V6Mo (space group C2/m) / DFT-PBEsol / bulk modulus B 208 GPa
CdZn₂S₃ (space group Cmc2₁, No. 36) / Stillinger-Weber (force field) / V/N 21.4 A^3/atom
Zn₂Cd₃Te₃Se₂ (space group Cm, No. 8) / DFT-HSE06 / Debye temperature Θ_D from the average sound velocity 196.2 K
Al₃Co₃WTi (space group P-4m2, No. 115), hafnium incorporated on the tungsten sublattice, 1 out of 4 / MS0 (remark: doubtful: it includes the strain energy of another functional's geometry) / ΔE_sub -0.67 eV